With rev-vdW-DF2, we obtain for the transition state for diffusion of N into the Si/Ti-terminated C54-TiSi2(131) surface (axes a < b < c, 1.4 N atoms/nm², between its most stable site up to 2.15 Å deep and that 2.15 to 4.3 Å deep) a N vibrational frequency (lower of two transverse modes, frozen lattice) of 400 1/cm and a higher of the two N vibrational frequencies perpendicular to the path (host atoms fixed) of 687 1/cm.